- Sc2NbSi2 (space group P4/mbm), (101) surface, 13.0 Å film: SevenNet-l3i5 (machine-learned potential) surface energy σ 1.87 J/m^2
- (11-20) YCuSi surface (space group P-6m2), d_slab = 16.3 Å: r2SCAN+SOC (remark: doubtful: it includes the strain energy of another functional's geometry) surface energy σ 1.70 J/m^2
- (111) Ni2Si surface (space group Fm-3m), d_slab = 9.1 Å: LDA (remark: doubtful: it includes the strain energy of another functional's geometry) surface energy σ 1.72 J/m^2
- Mn3Ru2CoAs3 (space group Amm2), (010) surface, 16.5 Å film: PBEsol surface energy σ 1.90 J/m^2